Calculated properties

Ir₅Cu in No. 123 | DFT (PBEsol) | average DOS within approximately ±0.2 eV of the Fermi level: 0.935 states/eV per atom | polycrystalline shear modulus in the Voigt-Reuss-Hill approximation: 182.5 GPa | Young's modulus E in the Hill approximation: 462.0 GPa | C11: 630.1 GPa | C12: 176.6 GPa | C13: 232.6 GPa
La₂TiZnTa₂O₂ in No. 115 | vdW-DF-cx | volume per atom: 20.5 Å³/atom
Co2NiGe in P4/mmm | DFT (PBEsol) (remark: doubtful: it relaxed to a cell whose proportions differ from the given one's by over 8%) | volume per atom: 10.9 Å³/atom
strontium metatantalate in No. 123, +2% biaxial strain in the (001) plane | DFT-LDA (remark: doubtful) | electron effective mass m*: 0.40 m_e
LaYTa2O8 in C2 | DFT (r2SCAN) | a-axis lattice constant: 7.117 Å | lattice constant b: 11.21 Å | lattice parameter c: 5.115 Å | D_calc: 7.609 g/cm3 | mean nearest-neighbour (NN) spacing: 1.977 Å | β (conventional cell): 129.9 deg
WTiTe₄ in No. 35 | rMS-RPBEl | average DOS within approximately ±0.2 eV of the Fermi level: 0.576 states/eV per atom
Cu₃Al₅ in No. 12, at 4 GPa | DFT (r2SCAN) | longest Cu–neighbour distance in the first coordination sphere: 2.765 Å | volume change: -3.227 %
HfTi₄MoSi₄ in No. 83 | DFT (r2SCAN) | volume per atom: 15.3 Å³/atom
C₁₂H₁₂S₄ in No. 14 | DD-RSH-CAM | computed band gap: 3.39 eV
SnCd₄S₃Se₂ in No. 160 | hybrid DFT (HSE06) | computed Eg (direct): 1.478 eV
Hg4STe3 in P-43m, +0.75% biaxial strain in the (001) plane | DFT (r2SCAN) | D_calc: 7.607 g/cm3 | mean nearest-neighbour (NN) spacing: 2.709 Å | minimum first-shell coordination distance d_min of S: 2.632 Å | longest S–neighbour distance in the first coordination sphere: 2.632 Å | strain along the (001) plane normal: -1.129 %
PbSnS3 in Pm-3m, at 12 GPa | DFT-LDA | K0: 123 GPa
MgCd₆S₃Se₄ in No. 160 | DFT (r2SCAN) | volume per atom: 21.5 Å³/atom
Co3PdTe8 in C2/m | OFR2 | computed band gap: 0.00 eV
Ta2WMoCo8 in P3m1 | SevenNet-l3i5 (machine-learned potential) | volume per atom: 12.4 Å³/atom
Mg₂Cd₃S₂Te₃ in No. 160 | MACE-MPA-0 (machine-learned potential) | K0: 39 GPa